DFT results

According to LDA, neutral interstitial P in Hf3Si3P8 [Imm2] (28-atom cell, chemical potentials of the pure elements) has a formation enthalpy of 0.78 eV. At the PBE+D3(BJ) level, a freestanding sheet of α-argentic fluoride [Pbca] (1-layer-thick film) shows an electron work function of 7.07 eV. According to PBE, the (11-20) surface of MnFeTe2 [P-3m1] (8.3 Å film) (remark: doubtful) has a net magnetization of 1.46 Bohr magnetons per atom. At the HSE06 level, a Ti dopant on an Y site in lanthanum yttriate (LaYO3) [P3m1] (16.7% Ti-doped, under -1.2% (0001) epitaxial strain) shows a theoretical max. energy gap near EF of 3.239 eV, a theoretical energy gap between occupied and unoccupied states of 1.753 eV, a net spin magnetic moment per cell of 1 Bohr magnetons and a maximum local spin moment of 0.437 Bohr magnetons.